DFT results

Compound & System & Theory & Remark & Result \\
\hline
O vacancy with added N near the amorphous SiO2/amorphous InGaZnO4 interface & 0.3 Å into the a-SiO2 from interface 1 & r²SCAN & one site in one model; a nearby site is lower; a lower state of another sort isn't counted; includes a wider rearrangement of the stack; not checked against measurements & detachment energy of nitrogen as a free atom, with the charge state staying at +2 3.21 eV; nitrogen binding energy (positive when bound, relative to the free atom) for EF at the top of the valence band of amorphous InGaZnO4 4.34 eV; dissociation energy for release of a free N atom, EF at midgap of a-InGaZnO4 3.58 eV; binding energy of N relative to a free N atom (positive if bound), Fermi level at the CBM of amorphous InGaZnO4 4.90 eV \\
O vacancy with added N near the amorphous Al2O3/amorphous InGaZnO4 interface & 6.4 Å into the a-InGaZnO4 from interface 1 & HSE & one site in one model; includes a wider rearrangement of the stack; its depth differs with its charge; not checked against measurements & detachment energy of nitrogen as a free atom, with the charge state staying at +1 3.65 eV \\
O vacancy with added N near the amorphous HfO2/amorphous InGa3Zn2O8 interface & 0.1 Å into the a-HfO2 from interface 2 & r²SCAN & one site in one model; the defect moves or rebonds away from this site; a lower structure may be missing; not checked against measurements & binding energy of N relative to a free N atom (positive if bound), Fermi level at the CBM of amorphous InGa3Zn2O8 3.14 eV \\
O vacancy with added N near the amorphous Al2O3/amorphous InGaZn4O7 interface & 1.9 Å into the a-Al2O3 from interface 1 & HISS & one site in one model; not checked against measurements & detachment energy of nitrogen as a free atom, with the charge state staying at 0 5.70 eV \\
O vacancy with added N near the amorphous Al2O3/amorphous In3GaZn2O8 interface & 0.4 Å into the a-In3GaZn2O8 from interface 1 & HSE & one site in one model; a lower structure may be missing; the passivant doesn't stay bonded at the defect; not checked against measurements & detachment energy of nitrogen as a free atom, with the charge state staying at +2 -0.44 eV; nitrogen binding energy (positive when bound, relative to the free atom) for EF at the top of the valence band of amorphous In3GaZn2O8 -0.44 eV \\